Simulation summary

Formula; Symmetry; Functional; Remark; Onset of direct absorption at 1 per μm [eV]; Calculated onset above band gap [eV]; Onset of direct absorption at 10 per μm [eV]; Direct absorption at 589 nm [per μm]; Efficiency of an ideal solar cell 0.5 μm thick by direct absorption [%]
Ho2NdNa3Se6; C2/m, no. 12; r²SCAN+rVV10 shifted to the HSE06 gap; 4f levels left out; 3.47; 0.88; 3.58; 0.00; 1.2
Mn2K3Br2F5; I4/mmm, no. 139; r²SCAN+U shifted to the HSE06 gap; -; 5.82; 0.60; 7.05; 0.00; 0.0
VHfO4F; C2/m, no. 12; r²SCAN shifted to the HSE06 gap; -; 4.57; 0.28; 4.72; 0.00; 0.0
MnAg2F6; C2/m, no. 12; r²SCAN+U shifted to the HSE06 gap; -; 2.99; 0.20; 3.11; 0.00; 4.5
BiPbIO6; P312, no. 149; r²SCAN shifted to the HSE06 gap + SOC; -; 2.99; 0.31; 3.46; 0.00; 4.5
ThI2Cl2; C2/m, no. 12; r²SCAN+rVV10 shifted to the HSE06 gap; -; 3.86; 0.16; 4.14; 0.00; 0.2
ZnK2Si2O6; C2221, no. 20; r²SCAN shifted to the HSE06 gap; -; 5.98; 0.08; 7.39; 0.00; 0.0
C28H28N4O2S2; P-1, no. 2; r²SCAN+rVV10 shifted to the HSE06 gap; -; 3.10; 0.00; 3.63; 0.00; 2.4